HSE06 gives a La(Eu) center in Eu₂MgSi₂O₇ [P4̄2₁m] (1 in 8) a density of states within about 0.4 eV of the Fermi energy of 0.018 states/eV per atom, a net spin magnetization integrated over the cell of 50 μ_B and a maximum atom-resolved spin moment of 6.894 μ_B.
HSE06 predicts that an Ag(Cu) center in CuInSi₂O₆ [R3] (1 in 4) has a calculated energy gap between occupied and unoccupied states of 1.939 eV.
HSE06 predicts that In6Se3S2 [C2/m] has a density of states within about 0.4 eV of the Fermi energy of 0.175 states/eV per atom.
MACE-MPA-0+D3(BJ) (machine-learned potential) gives an Oᵢ⁰ center in ZrSnS₄ [C2/m] (36-atom cell, from the pure elements) a formation energy E_f of -1.05 eV.
r2SCAN predicts that Sc₄PS₄ [I4/m] has a density of states within about 0.4 eV of the Fermi energy of 0.305 states/eV per atom.
r2SCAN gives a neutral Ag-on-Mg antisite in MgAg2Cu [I-4m2] (36-atom cell) a mean radial displacement of the defect's first coordination shell (positive outward) of -0.001 Å and a maximum host-atom displacement of 0.023 Å.
HSE06 gives a V(Ag)⁰ center (next to 3 Ag, 3 Ir and 8 Sc) in Sc₄IrAg₃ [R3̄m] (32-atom cell, from the pure elements) (remark: doubtful: it includes the strain energy of another functional's geometry) a formation energy E_f of 0.76 eV.
TM predicts that a V(Si)⁰ center (site 2 of 5) in GeSi₈C₃ [Pmm2] (48-atom cell, from the pure elements) (remark: doubtful: it includes the strain energy of another functional's geometry) has a formation energy E_f of 1.05 eV.